- CaMg2 (P63/mmc): PBE0 formation enthalpy -0.1 eV per atom; vs experiment: formation enthalpy -39.3 kJ/mol, or -0.136 eV/atom
- rocksalt HfC (Fm-3m, #225), r²SCAN-relaxed geometry: RPA formation enthalpy -1.0 eV per atom; vs experiment: formation enthalpy -219 kJ/mol (NaCl type)